Simulation summary

1. K₂Al₂Se₃Te [C2, monoclinic], with the lattice vectors of Ag₂Al₂Se₃Te: DD-r²SCANH theoretical min. direct gap 4.243 eV
2. Sr₂Cu₂CdO₂S₂ [I4/mmm, tetragonal]: HSE06 hybrid DFT theoretical min. direct gap 2.195 eV
3. CaAl [P6₃/mmc, hexagonal]: BEEF-vdW cell volume per atom 31.1 Å³ per atom
4. ordered SiSe₁.₅S₀.₅ [C2, monoclinic]: PET-OMAD-S (machine-learned potential) v_t (polycrystal) 1.914 km/s, Debye characteristic temperature from elastic data 217.7 K
5. ordered Mg₀.₂Cd₀.₈Te [I4̄m2, tetragonal]: r2SCAN meta-GGA enthalpy of formation -0.66 eV/atom
6. Rb₂ZnGeSe₄ [I4̄2m, tetragonal]: DFT-LDA lowest optical phonon frequency at Γ (imaginary shown as negative) 57.56 cm^-1
7. HfCuGaAl [Pmmm, orthorhombic]: HSE12s lowest optical phonon frequency at Γ (imaginary shown as negative) 97.41 cm^-1
8. ordered Mg₀.₇₅Zn₀.₂₅O [I4̄2m, tetragonal]: HSE06 hybrid DFT theoretical min. direct gap 4.370 eV
9. LuAlCO [P6₃mc, hexagonal]: DFT (PBEsol) (remark: without LO-TO splitting) maximum zone-center phonon frequency (no LO-TO splitting) 785 cm^-1
10. Mg₂CdZn₂O₅ [R3̄m, rhombohedral], uniaxially strained by +1.5% along [11̄00], zero transverse strain: HSE06 hybrid DFT theoretical min. direct gap 3.097 eV
11. Sr₂SnPbSi [Pm, monoclinic]: SCAN+rVV10 theoretical band gap 0.00 eV
12. V₃Hg [Pm3̄n, cubic]: DFT (PBEsol) total magnetic moment per atom 0.31 Bohr magnetons per atom